Simulation summary

With PBEsol+SOC, we obtain for hexagonal iron germanide (-3.6% uniaxial strain along [1-100]) a magnetic moment of 0.68 μB/atom. In experiments on unstrained FeGe (B20, P213), the saturation moment per atom is 0.5 μB (bulk, field-saturated helimagnet).
With HISS, we obtain for Ga₅P₂As₂Sb [R3m] a theoretical smallest direct gap of 0.952 eV and a hole mass (harmonic mean over directions) of 0.209 m_e.